Simulation summary

Ge-I, interstitial F next to a Ge vacancy, at the measured lattice, charge +1, atom: Ge with 3 Ge at 2.43 Å and 1 F at 2.60 Å, 2.6 Å from the defect by DFT (r2SCAN) -> ground-state Bader charge of Ge 0.17 e